According to ωB97M-V//r2SCAN+rVV10, the reaction O-H* + MoOF4 → O-MoOF3* + HF at a full inhibitor layer of (dimethylamino)trimethylsilane (bound by SiMe3(NMe2) + H* → SiC3H9* + C2H7N; 2.8 per nm²), less one molecule per cell, on amorphous SiO2 with 4.1 OH per nm² (1.45 nm² cell) (remark: not checked against measurements; one patch of a glass that a learned potential made; the slab has a lower form) has an energy of the transition state with respect to the separated reactants of 0.25 eV, an activation barrier from the adsorbed state of 1.07 eV, an inhibitor-induced shift in transition-state energy (inhibited minus uninhibited surface, each at its best site) of 0.68 eV, an adsorbed-product state energy with respect to the isolated reactants of -0.56 eV and an E(separated products) − E(separated reactants) of 0.11 eV.